formula	system	functional	remark	ferroelectric switching barrier [meV per formula unit]	E<sub>reversed</sub> − E<sub>initial</sub> (dopants fixed in place) [meV per formula unit]
wurtzite Zn0.67Mg0.33O with Al on 4.17% of the cation sites and compensating vacancies on 2.08% of the cation sites	stress-free, one quasi-random Zn29Mg16Al2O48 cell, uniform polarization reversal through the layered hexagonal structure	DFT-PBEsol	not checked against measurements	45.9	-1.9